Formula & Space group & System & Method & Remark & IP [eV] \\
\hline
monoclinic AgCrP$_2$Se$_6$ & C2 & two-dimensional crystal, number of layers: 1 & rev-vdW-DF2 & - & 5.60 \\
monoclinic ordered Cd$_{0.5}$Mg$_{0.5}$Cl$_2$ & C2/m & two-dimensional crystal, 3 monolayers & PBE+D3(BJ) & - & 7.88 \\
rhombohedral GaAlO$_3$(11$\bar{2}$0) surface & R3c & t$_{film}$ = 7.3 Å & HSE06@PBE & - & 8.38 \\
wurtzite BN(10$\bar{1}$0) surface & - & t$_{film}$ = 4.4 Å & PBE & - & 5.73 \\
CaBiS$_2$F & - & two-dimensional crystal & LDA & - & 5.40 \\
rhombohedral Ga$_2$AlB$_2$P$_5$(11$\bar{2}$0) surface & R3m & t$_{film}$ = 7.2 Å & PBE+D3(BJ) & - & 5.25 \\
TaVO5 & P21/m & sheet, 1 layer & PBE+D3(BJ) & - & 8.62 \\
ramsdellite MnO$_2$(001) surface & - & t$_{film}$ = 9.2 Å & PBE & not the ground state & 6.52 \\